Calculated properties

(101) surface of α-cristobalite SiO<sub>2</sub> with a single-silanol density of 4.9 nm⁻², etch step (*CH2)(*O)2SiF + HCl(g) → (*CH2)(*O)SiClF + *OH (HCl breaking the Si-O back bond; CH2 in place of one of the site's O neighbours), 1.63 nm² cell by r2SCAN+rVV10 (remark: not checked against measurements) -> adsorption energy before reaction (negative if bound) -0.36 eV, reaction energy (from the separated reactants to the product) 0.77 eV, reaction energy (from the separated reactants to the product, at the best site found) 0.11 eV
monolayer MoS2, with one top S in 16 missing, etch step CCl4(g) → CCl3 (near the surface, with no covalent bond to it) + Cl (on 3 Mo) (CCl4 breaking its C-Cl bond), 1.40 nm² cell by HSE06-D3(BJ)//r2SCAN+rVV10 (remark: not checked against measurements) -> adsorption energy before reaction (negative if bound) -0.58 eV
otherwise H-covered 4H-SiC(0001) with bilayer steps, reaction SiH2Cl2(g) → SiHCl2* + H* (dissociative adsorption) at two neighbouring atoms of a step's edge (bare C and bare C), 2.62 nm² cell by rev-vdW-DF2//r2SCAN+rVV10 (remark: not checked against measurements) -> adsorption energy before reaction (negative if bound) -0.30 eV, reaction energy (from the separated reactants to the product) -3.70 eV
Si(111), with one H on each top Si atom, etch step (*Si)3SiH + HF(g) → (*Si)2SiHF + *SiH (HF breaking the Si-Si back bond), 1.15 nm² cell by RPBE//r2SCAN+rVV10 (remark: not checked against measurements) -> adsorption energy before reaction (negative if bound) 0.02 eV, reaction energy (from the separated reactants to the product) 0.17 eV